Simulation summary

At the r²SCAN+rVV10 level, the (001) facet of BiInS2 (No. 12) (terminated by Bi over S and, on the other side, terminated by S over In) shows a mean surface energy of 0.57 J/m² and a mean tensile surface stress averaged over directions of 0.9 N/m.
At the r²SCAN+rVV10 level, the (11-1) surface of AgInTeSe (Cc) (ending in Se over In and, on the other side, ending in Ag over Se and Ag) shows a mean surface energy of 0.43 J/m² and a mean tensile surface stress averaged over directions of 0.0 N/m.
At the r²SCAN level, the (110) facet of Ta4Rh5Sb5 (No. 82) (terminated by Sb over Rh and, on the other side, terminated by Rh over TaSb) shows a mean surface energy of 1.62 J/m² and a mean tensile surface stress averaged over directions of 1.5 N/m.
At the r²SCAN level, the (010) facet of Ba10Cu5O17 (No. 2) (terminated by O over Ba and Cu and, on the other side, terminated by BaO over O and Cu) shows a mean surface energy of 0.75 J/m² and a mean tensile surface stress averaged over directions of 0.7 N/m.
At the r²SCAN level, the (0001) facet of Sc3Ru3Ge2B (No. 189) (terminated by Ru3Ge2 over Sc3B and, on the other side, terminated by Sc3B over Ru3Ge2) shows a mean surface energy of 2.09 J/m² and a mean tensile surface stress averaged over directions of 2.7 N/m.
According to r²SCAN, the (103) facet of LaRh2Si2N (No. 139) (terminated by N over Rh and, on the other side, terminated by Rh over Si) has a mean surface energy of 1.58 J/m² and a mean tensile surface stress averaged over directions of 0.3 N/m.
At the r²SCAN level, the (0001) facet of ScMnGe (No. 189) (terminated by Sc3Ge over Mn3Ge2 and, on the other side, terminated by Mn3Ge2 over Sc3Ge) shows a mean surface energy of 1.69 J/m² and a mean tensile surface stress averaged over directions of 1.1 N/m.
According to r²SCAN+rVV10, the (112) surface of Ag2CdSiTe4 (I-42m) (ending in Te over Ag2CdSi and, on the other side, ending in 2 Te over Te) has a mean surface energy of 0.48 J/m² and a mean tensile surface stress averaged over directions of -0.1 N/m.
At the r²SCAN level, the (101) facet of YbAu2Si2 (No. 139) (terminated by Yb over Au and, on the other side, terminated by Au over Si) shows a mean surface energy of 1.10 J/m² and a mean tensile surface stress averaged over directions of 0.9 N/m.
At the r²SCAN+U level, the (110) facet of La3MoO7 (No. 63) (terminated by a half-occupied layer of O over 2 O and La and, on the other side, terminated by a half-occupied layer of O over 3 O) shows a mean surface energy of 0.79 J/m², a filled surface states above valence top of 0.48 eV and a mean tensile surface stress averaged over directions of 1.1 N/m.
According to r²SCAN, the (20-1) facet of In4Sn3O12 (No. 1) (terminated by 2 O over 2 O and O and, on the other side, terminated by O over O and O) has a mean surface energy of 1.13 J/m², a filled surface states above valence top of 0.60 eV and a mean tensile surface stress averaged over directions of 3.9 N/m.
According to r²SCAN, the (111) facet of TbAg2In (No. 225) (terminated by Ag over In and, on the other side, terminated by Tb over Ag) has a mean surface energy of 1.18 J/m² and a mean tensile surface stress averaged over directions of 1.9 N/m.
According to r²SCAN, the (111) surface of half-Heusler TiIrSb (F-43m) (ending in Sb over Ir and, on the other side, ending in Ti over Ir) has a mean surface energy of 1.77 J/m² and a mean tensile surface stress averaged over directions of 0.4 N/m.
At the r²SCAN level, the (100) facet of Ti8ON7 (No. 225) (terminated by Ti over Ti2N4 and, on the other side, terminated by Ti4ON3 over Ti) shows a mean surface energy of 1.53 J/m² and a mean tensile surface stress averaged over directions of 4.5 N/m.
At the r²SCAN level, the (101) facet of Sc3Si5 (No. 43) (terminated by Si over 2 Si and, on the other side, terminated by 2 Si over Sc) shows a mean surface energy of 1.15 J/m² and a mean tensile surface stress averaged over directions of 1.3 N/m.
According to r²SCAN, the (0001) surface of NbCrSi (P-62m) (ending in Nb3Si over Cr3Si2 and, on the other side, ending in Cr3Si2 over Nb3Si) has a mean surface energy of 2.47 J/m² and a mean tensile surface stress averaged over directions of 1.1 N/m.
At the r²SCAN level, the (0001) facet of TmCuSi (No. 194) (terminated by CuSi over Tm and, on the other side, terminated by Tm over CuSi) shows a mean surface energy of 1.91 J/m² and a mean tensile surface stress averaged over directions of 1.7 N/m.
At the r²SCAN level, the (0001) facet of Zr6FeZn2 (No. 189) (terminated by Zr3Zn2 over Zr3Fe and, on the other side, terminated by Zr3Fe over Zr3Zn2) shows a mean surface energy of 1.60 J/m² and a mean tensile surface stress averaged over directions of 1.7 N/m.
At the r²SCAN+rVV10 level, the (101) facet of Ba2SrSnO (No. 74) (terminated by Ba2Sn2 over Sr and, on the other side, terminated by Sr over Ba2O2) shows a mean surface energy of 0.78 J/m² and a mean tensile surface stress averaged over directions of 0.9 N/m.
At the r²SCAN+rVV10 level, the (33-1) facet of Mg2HgTe3 (No. 9) (terminated by Mg2HgTe3 over Mg2HgTe3) shows a mean surface energy of 0.39 J/m² and a mean tensile surface stress averaged over directions of 0.2 N/m.
At the r²SCAN level, the (010) facet of Ba4Zn3Al (No. 25) (terminated by Ba2Zn2 over Ba2ZnAl and, on the other side, terminated by Ba2ZnAl over Ba2Zn2) shows a mean surface energy of 0.59 J/m² and a mean tensile surface stress averaged over directions of 0.2 N/m.
At the r²SCAN+rVV10 level, the (100) facet of InTe5 (No. 8) (terminated by Te over In and, on the other side, terminated by Te over Te) shows a mean surface energy of 0.35 J/m² and a mean tensile surface stress averaged over directions of 0.6 N/m.
At the r²SCAN level, the (11-21) surface of ZrNiAl (P-62m) (ending in NiAl over Zr and, on the other side, ending in 2 Ni over 2 Zr) shows a mean surface energy of 1.98 J/m² and a mean tensile surface stress averaged over directions of 1.8 N/m.
According to r²SCAN, the (001) facet of TiCuSi2 (No. 129) (terminated by 2 Cu over Si and, on the other side, terminated by Si over Ti) has a mean surface energy of 1.98 J/m² and a mean tensile surface stress averaged over directions of 2.1 N/m.
At the r²SCAN level, the (001) surface of Pt5AgSi (P4/mmm) (ending in PtAg over 2 Pt and, on the other side, ending in 2 Pt over Si) shows a mean surface energy of 1.59 J/m² and a mean tensile surface stress averaged over directions of 3.6 N/m.
According to r²SCAN, the (001) facet of BaNi2S4 (No. 11) (terminated by a half-occupied layer of BaS over BaS and, on the other side, terminated by a half-occupied layer of BaS over S) has a mean surface energy of 0.55 J/m², a filled surface states above valence top of 0.11 eV, an empty surface states below conduction bottom of 0.45 eV and a mean tensile surface stress averaged over directions of 0.9 N/m.
At the r²SCAN level, the (210) facet of Ti3NbN4 (No. 221) (terminated by TiNbN2 over Ti2N2 and, on the other side, terminated by Ti2N2 over TiNbN2) shows a mean surface energy of 2.18 J/m² and a mean tensile surface stress averaged over directions of 1.5 N/m.
At the r²SCAN level, the (110) facet of La3Os2O10 (No. 12) (terminated by a half-occupied layer of La over O and O) shows a mean surface energy of 1.13 J/m² and a mean tensile surface stress averaged over directions of 0.3 N/m.
According to r²SCAN, the (001) facet of Zr2TiZn3 (No. 123) (terminated by Zn over Zr and, on the other side, terminated by Zr over Zn) has a mean surface energy of 2.01 J/m² and a mean tensile surface stress averaged over directions of 2.9 N/m.
According to r²SCAN, the (110) facet of FeSi64 (No. 215) (terminated by 16 Si over 16 Si and 16 Si and, on the other side, terminated by FeSi16 over 16 Si) has a mean surface energy of 1.63 J/m² and a mean tensile surface stress averaged over directions of 0.8 N/m.
At the r²SCAN level, the (110) surface of LaCoC2 (Cc) (ending in La over Co and, on the other side, ending in La over C) shows a mean surface energy of 1.73 J/m² and a mean tensile surface stress averaged over directions of 1.5 N/m.
According to r²SCAN, the (100) facet of VIrGe (No. 216) (terminated by Ir over VGe and, on the other side, terminated by VGe over Ir) has a mean surface energy of 2.75 J/m² and a mean tensile surface stress averaged over directions of 3.1 N/m.